HSE03 predicts that cubic Pb₃WO₆ (space group Fm3̄m, No. 225) (at 3 gigapascals) has a calculated direct band gap of 0.973 eV.